With r2SCAN ΔSCF on r2SCAN+rVV10 geometries, we obtain for a C atom (bonded to 3 H and N; one of 6 alike) of intact adsorbed SiH(NMe2)3 on dehydrated amorphous SiO2 surface exposing strained silicon atoms and bearing 1.4 free OH groups per square nanometer (coverage 0.69 per nm²) (remark: its lab check passed, but had no case like this; one small patch, and a learned potential made the glass; the surface is metastable, as it has a lower form; at best metastable, as a reacted form is lower) a C 1s BE (vs. E_vac of the adsorbate-free surface, one-point calibration to experiment) of 292.03 eV. With HSE06 ΔSCF on r2SCAN+rVV10 geometries, we obtain for a C atom (in C8H25N4Sn; bonded to 3 H and N; C-N 1.45 Å; one of 6 alike) of reacted Sn(NMe2)4 (turned into C8H25N4Sn (with H from the slab, on Hf and O)) on hydroxyl-terminated monoclinic HfO2 (-111) (terminal OH: 2.3 nm⁻², bridging OH: 2.3 nm⁻², H2O: 2.3 nm⁻²) (coverage 0.76 per nm²) (remark: its lab check passed, but had no case like this; other products may be lower) a C 1s BE (vs. E_vac of the adsorbate-free surface, one-point calibration to experiment) of 290.26 eV.